Calculated properties

formula & space group & case & experiment & functional & remark & result \\
\hline
chalcopyrite AGSe & - & - & band gap = 1.8 eV, band gap = 1.83 eV (direct) & GW (G0W0 from r2SCAN) & - & calculated minimum vertical gap between the valence and conduction bands 1.66 eV; calculated electronic band gap Eg with SOC included 1.63 eV; calculated minimum direct band gap with spin-orbit coupling 1.63 eV \\
Pu2Fr3Cl8 & P-1 & - & - & r2SCAN+rVV10 shifted to the HSE06 gap & - & energy at which direct absorption first reaches 10 per micrometre 0.67 eV; ideal solar cell efficiency for a 0.5 μm thick absorber with direct absorption only 8.7 % \\
Ga2AuPd & P21/m & - & - & r²SCAN & - & magnitude of the Au quadrupole coupling constant 84.7 MHz; frequency of the uppermost Au NQR line 46.3 MHz \\
BaZn3V2O8(OH)2 & R-3m & Mn on Zn's site, in the growth that favours it most & - & r2SCAN with HSE06 band edges & further charges may be stable; By its imaginary polar vibration the perfect crystal would distort at 0 K, and these numbers are for the undistorted form & formation energy (charge 0, Fermi level at VBM) 0.28 eV \\
ordered In0.75Ga0.25N & Cm & - & - & r²SCAN & - & polaron mass for electrons 0.064 m_e; polaron-renormalized hole effective mass 1.3 m_e \\
Na2S(111) covered by TlBiS2(0001) & - & - & - & r2SCAN+rVV10 with HSE06 band edges & this method missed its lab check & barrier height for electrons going from the substrate to the film -1.78 eV \\
Ga6Mn2Sc3 & Pnma & - & - & r2SCAN with spin–orbit coupling & - & magnetic anisotropy constant K 0.059 MJ/m³; E_MCA 0.034 meV per magnetic atom \\
SnAl3IrY3Si & P-6 & - & - & r²SCAN & - & electric field gradient Vzz at Ir 0.92 ×10²¹ V/m²; EFG asymmetry parameter η at the Ir site 0.00; magnitude of the Ir quadrupole coupling constant 18.2 MHz; frequency of the uppermost Ir NQR line 9.08 MHz \\
IrNi9Ge2 & P4/mmm & - & - & r2SCAN with spin–orbit coupling & - & local orbital moment on Ir for spin quantisation along the c axis 0.128 μ_B; iridium orbital moment m_orb for S ∥ a 0.198 μ_B \\
AlBa3P3 & Cmce & - & - & HSE06 with spin–orbit coupling & - & intrinsic carrier density at 600 K 3.2e+14 cm^-3 \\
NSe2 & P1 & - & - & r2SCAN+rVV10 shifted to the HSE06 gap & - & direct-transition absorption coefficient α(589 nm) 7.7 per μm \\
YMn2BC & Cm & - & - & r2SCAN with spin–orbit coupling & - & magnetic anisotropy constant K 0.069 MJ/m³; E_MCA 0.013 meV per magnetic atom \\
Sr4Ba3O7 & Immm & lanthanum on the barium site, Wyckoff site 2a, (x, y, z) = (0, 0, 0), atomic chemical potentials minimizing the defect formation energy & - & r2SCAN with HSE06 band edges & further charges may be stable & energy of defect formation with the Fermi level at the gap centre -1.75 eV \\
As2Te2Se & R-3m & - & - & r2SCAN with spin–orbit coupling & The undoped crystal's own electrons and holes change the coefficient by 10 μV/K or more up to 10¹⁸ per cm³ at 600 K and up to 10¹⁹ at 900 K, and the second set's often at heavier doping and lower temperature too. Those values, of which some even have their sign reversed, hang on the gap, and on giving electrons and holes the same relaxation time. r2SCAN usually makes a gap too narrow. HSE06 gives these bands a gap of 0.61 eV & intrinsic Seebeck coefficient along the c axis at 300 K 502 μV K⁻¹ \\
Mg2Pd2Au & Cmc21 & - & - & r²SCAN & - & electric field gradient Vzz at Au 8.41 ×10²¹ V/m²; EFG asymmetry parameter η at the Au site 0.19; magnitude of the Au quadrupole coupling constant 111 MHz; frequency of the uppermost Au NQR line 56.0 MHz \\
IrAg2SrCl8 & P2/m & - & - & HSE & - & max. abs. magnetic moment per Ir atom (within atomic spheres) 0.36 μ_B; max. abs. magnetic moment per Cl atom (within atomic spheres) 0.11 μ_B \\
OsPbF6 & P-1 & 189Os Mössbauer spectrum & - & r²SCAN & - & Os quadrupole interaction eQV_zz 24.84 mm/s; electric field gradient Vzz at Os 34.9 ×10²¹ V/m²; EFG asymmetry parameter η at the Os site 0.36 \\
AuPtLa4 & P21/m & 197Au Mössbauer spectrum & - & r²SCAN & - & quadrupole splitting (QS) at the Au site 3.22 mm/s; electric field gradient Vzz at Au 29.4 ×10²¹ V/m²; EFG asymmetry parameter η at the Au site 0.43 \\
CoCu4Ge2S7 & C2 & - & - & r²SCAN & - & u_rms(Ge) along a at 298 K 0.083 Å; square root of the b-axis mean-square displacement of Ge at 298 K 0.084 Å; √⟨u_c²⟩ of Ge at 298 K 0.084 Å; u_rms(S) along a at 298 K 0.087 Å; square root of the b-axis mean-square displacement of S at 298 K 0.089 Å; √⟨u_c²⟩ of S at 298 K 0.090 Å \\
anhydrite (calcium sulfate) & Cmcm & gadolinium on the calcium site, growth conditions most conducive to defect formation & - & r2SCAN with HSE06 band edges & - & formation energy (charge +1, Fermi level at VBM) -3.32 eV; formation energy (charge -1, Fermi level at VBM) 7.25 eV; formation energy (charge -3, Fermi level at VBM) 19.34 eV \\
Nb & Im-3m & - & C44 = 28.2 GPa (single crystal) & optB88-vdW & - & stiffness matrix element C44 8.5 GPa; stiffness matrix element C66 8.5 GPa \\
CrAuS4 & P2/m & - & - & r²SCAN & - & electric field gradient Vzz at Au 20.1 ×10²¹ V/m²; EFG asymmetry parameter η at the Au site 0.50; magnitude of the Au quadrupole coupling constant 265 MHz; frequency of the uppermost Au NQR line 138 MHz \\
InAu2BaS4 & I222 & 197Au Mössbauer spectrum & - & r2SCAN+rVV10 & - & quadrupole splitting (QS) at the Au site -3.04 mm/s; electric field gradient Vzz at Au -28.6 ×10²¹ V/m²; EFG asymmetry parameter η at the Au site 0.16 \\
Y5Ir2Zn & I4/mcm & - & - & r²SCAN & - & electric field gradient Vzz at Ir -15.4 ×10²¹ V/m²; EFG asymmetry parameter η at the Ir site 0.21; magnitude of the Ir quadrupole coupling constant 304 MHz; frequency of the uppermost Ir NQR line 153 MHz \\